Computed values

C2O2N2Br2 (P212121, #19) | r²SCAN+rVV10 | effective electron mass in the b direction 6.5 m0 | effective electron mass in the c direction 18 m0
barium chromium oxide BaCr10O15 (Cmce, #64) | r²SCAN+U | effective electron mass in the b direction 6.5 m0 | conduction-band effective mass along a 11 m0 | effective electron mass in the c direction 12 m0
YSb3O9 (P21/m, #11) | r2SCAN | out-of-plane (⊥ ab) electron effective mass m* 0.38 m0 | conduction-band effective mass along a 0.44 m0 | effective electron mass in the b direction 0.45 m0
lanthanum titanium trioxide (LaTiO3) (R-3c, #167) | r²SCAN+U | electron effective mass in the ab plane 1.6 m0 | effective electron mass in the c direction 1.5 m0
calcium niobium tungsten oxide CaNbWO6 (Pc, #7) | r²SCAN+U | conduction-band effective mass along a 1.9 m0 | effective electron mass in the b direction 2.5 m0 | out-of-plane (⊥ ab) electron effective mass m* 13 m0
cesium protactinium antimonide CsPaSb2 (R-3m, #166) | r²SCAN+rVV10 | electron effective mass in the ab plane 16 m0 | effective electron mass in the c direction 11 m0
ZnY6Si2S14 (P3, #143) | r2SCAN | electron effective mass in the ab plane 0.95 m0 | effective electron mass in the c direction 0.73 m0
potassium sodium neptunium sulfide K3NaNp2S6 (C2/m, #12) | r²SCAN+rVV10 | conduction-band effective mass along a 4.6 m0